Calculated properties

formula & space group & system & functional & remark & result \\
\hline
dissociation of rearranged HSO2⁺ into SO2⁺ and H in the gas phase & - & - & ωB97M-V//ωB97X-D3(BJ) & not checked against measurements & ΔE_diss(0 K) 5.30 eV \\
Al3Sc & Pm-3m & W substituting for Sc & r2SCAN meta-GGA & not checked against measurements & defect formation energy of dissolved W, chemical potentials fixed by bulk W and bulk Sc 2.33 eV \\
reaction Ru(tmm)(CO)3* → Ru(CO)3* + tmm* on Ru(0001) precovered with 7.5 NH per nm² & - & 1.59 nm² cell, tmm: trimethylenemethane & harmonic transition-state theory on RPBE//rev-vdW-DF2 & the barrier may be too high, as the path starts above the reactants' lowest state; DFT didn't follow the whole path; may be too fast, as any rise to the separated fragments isn't counted & base-10 logarithm of the reaction probability per incident gas molecule at 300 °C, if not blocked by the layer -22.2 \\
amorphous In-Ga-Zn oxide (In:Ga:Zn = 2:1:1) & - & O atom (neighbours Ga at 1.86 Å (which has 4 O), In at 2.25 Å (4 O), Zn at 2.25 Å (4 O), In at 2.29 Å (6 O); 2.45 Å from the defect) at an O vacancy (charge 0; the missing O was bonded to 1 In, 1 Ga and 1 Zn; nearest metals Ga at 1.5 Å, In at 1.7 Å, Zn at 2.0 Å, Ga at 3.1 Å and Zn at 3.5 Å) & LAK on r2SCAN geometries & such values missed their lab check; a learned potential made the glass & ¹⁷O quadrupole coupling constant (C_Q) -2.45 MHz; asymmetry parameter η of the electric field gradient tensor 0.71 \\